anduoite (RuAs₂) by GGA-PBE => bulk modulus B0 149 GPa
Ti2CoCu (space group P4mm) by PET-OMat-S (machine-learned potential) => bulk modulus B0 137 GPa